Simulation summary

## β-Ga2O3, beryllium substitutional on gallium next to a sulfur substitutional on oxygen, charge +3, on the O site with 4 Ga at 1.87 to 2.07 Å and the Ga site with 6 O at 1.94 to 2.07 Å, atom: Be with 3 O at 1.58 to 1.65 Å and 1 S at 2.12 Å, part of the defect
r2SCAN ΔSCF results
remark: such values missed their lab check, which had only other elements
Be 1s XPS chemical shift vs. Be on the Ga site (q = -1): 1.69 eV

## AsGa, beryllium substitutional on gallium next to a silicon substitutional on gallium, charge 0, atom: Be with 4 As at 2.28 to 2.34 Å, part of the defect
PBEsol ΔSCF on r2SCAN geometries results
remark: such values missed their lab check, which had only other elements; one k-point can split like atoms by about 0.3 eV; less sure, as charge may have moved towards the hole
Be 1s XPS chemical shift vs. Be on the Ga site (q = -1): 0.29 eV